Simulation summary

DFT (PBEsol) run on amorphous InGaZnO4 with 6.9 OH per nm², band of the Ga-O stretch of O bonded to Ga and Si (one mode per cell) at the reacting site before the step O-H* + O-SiH2(NHtBu)* → (O)2SiH2* + tBuNH2 (earlier: SiH2(NHtBu)2 binds at O-H and loses NHtBu as tBuNH2), 1.2 nm² cell (remark: one small patch, and a learned potential made the glass) finished: average length of the bonds undergoing the stretching vibration = 1.799 angstrom